DFT-r2SCAN run on ordered Sc0.5In0.5N (R3m), -1% (0001) biaxial strain (remark: without LO-TO splitting) finished: highest optical phonon frequency at Γ = 602 cm⁻¹
EAM (force field) run on Ag3PdNi (P2/m) (remark: without LO-TO splitting) finished: highest optical phonon frequency at Γ = 217 cm⁻¹